Simulation summary

- hexagonal Sc4GaC2Bi (P-6m2, no. 187), lattice parameters set to Sc4GaC2Sb values: PET-OMat-S (machine-learned potential) G_H 62.11 GPa, Young's modulus (Voigt–Reuss–Hill average) 153.3 GPa, elastic constant C11 196.7 GPa, elastic constant C12 69.48 GPa, elastic constant C13 36.82 GPa, elastic constant C33 189.0 GPa
- tetragonal TlPb2F5 (I4/mmm, no. 139), lattice parameters set to CsPb2F5 values: HSE06 theoretical direct band gap 4.764 eV